First-principles data

[SevenNet-0 (machine-learned potential)] Ga₂Zn₂Pt₂Mg (space group R3̄m), (112̄0) surface, 8.6 Å thin film: surface energy γ = 0.80 J/m2